Computed values

PBEsol gives a Nb3As2P(010) slab (space group Imm2) (15.2 Å film) a density of electronic states g(E) within roughly 0.2 eV on either side of the Fermi level of 0.471 states/eV per atom.

r2SCAN+SOC gives the (100) surface plane of Mg-Pt-In compound MgPtIn (space group I4mm) (5.2 Å film) a density of electronic states g(E) within roughly 0.2 eV on either side of the Fermi level of 0.395 states/eV per atom.

LDA gives the Pd-Cu-Al compound PdCu2Al (space group F-43m) a density of electronic states g(E) within roughly 0.2 eV on either side of the Fermi level of 0.322 states/eV per atom and an average Fermi velocity of 10.55 10⁵ m/s.

BEEF-vdW predicts that the (110) surface plane of Au-Sn-Bi compound Au3Sn2Bi2 (space group C2/m) (4.0 Å film) (remark: doubtful) has a density of electronic states g(E) within roughly 0.2 eV on either side of the Fermi level of 0.470 states/eV per atom.

PBEsol gives a Nb4GaC2P(11-20) slab (space group P-6m2) (6.4 Å film) a density of electronic states g(E) within roughly 0.2 eV on either side of the Fermi level of 0.675 states/eV per atom.

v2-sregTM gives the (100) surface plane of ZrCoSi (zirconium cobalt silicide) (space group P4/nmm) (9.3 Å film) a density of electronic states g(E) within roughly 0.2 eV on either side of the Fermi level of 0.716 states/eV per atom.

PBEsol predicts that the (010) surface plane of Ti-Ir-Zn compound TiIrZn2 (space group P2_1/m) (8.5 Å film) has a density of electronic states g(E) within roughly 0.2 eV on either side of the Fermi level of 0.632 states/eV per atom.

r²SCAN gives the (100) surface of Ca2Pd6Sb (space group C2/m) (14.2 Å film) a density of electronic states g(E) within roughly 0.2 eV on either side of the Fermi level of 0.454 states/eV per atom.

r²SCAN gives a (11-20) film of Mg2LaZn2Sn2 (about 9 Å thick (on the ordered crystal's own axes), with Cd for the outermost Mg) (remark: doubtful: the cells may differ in a second way, such as a distortion that only some of them made, so their differences needn't come from the stated change) a density of electronic states g(E) within roughly 0.2 eV on either side of the Fermi level of 0.303 states/eV per atom.

WC predicts that the (001) surface plane of Fe-Pt compound Fe3Pt2 (space group I4/mmm) (9.2 Å film) has a density of electronic states g(E) within roughly 0.2 eV on either side of the Fermi level of 1.164 states/eV per atom, a DOS spin polarization near E_F of -70.60 % and a max. atomic spin moment m_s of 3.143 Bohr magnetons.

TM predicts that a (11-20) surface slab of Pd2AsTe (about 8 Å thick) has a density of electronic states g(E) within roughly 0.2 eV on either side of the Fermi level of 0.459 states/eV per atom.

LDA predicts that the (11-20) surface plane of Fe-Co-Pd compound FeCo3Pd2 (space group P3m1) (6.5 Å film) has a density of electronic states g(E) within roughly 0.2 eV on either side of the Fermi level of 1.140 states/eV per atom, a DOS spin polarization near E_F of -62.97 % and a max. atomic spin moment m_s of 3.065 Bohr magnetons.

HSEsol gives the (100) surface plane of Ta-Nb-Mo compound TaNb6Mo2 (space group C2/m) (4.9 Å film) a density of electronic states g(E) within roughly 0.2 eV on either side of the Fermi level of 0.611 states/eV per atom.

PBEsol gives the (101) surface plane of Hf2TiGe2 (hafnium titanium germanide) (space group P4/mbm) (9.8 Å film) a density of electronic states g(E) within roughly 0.2 eV on either side of the Fermi level of 0.984 states/eV per atom.

GAM predicts that the (100) surface of NiIn3 (space group P42/mnm) (16.9 Å film) has a density of electronic states g(E) within roughly 0.2 eV on either side of the Fermi level of 0.471 states/eV per atom.

HSEsol gives the (110) surface plane of Mn-Fe-Pt-Ni compound Mn2Fe3Pt2Ni3 (space group P4mm) (3.7 Å film) (remark: not the ground state) a density of electronic states g(E) within roughly 0.2 eV on either side of the Fermi level of 0.260 states/eV per atom and a max. atomic spin moment m_s of 4.525 Bohr magnetons.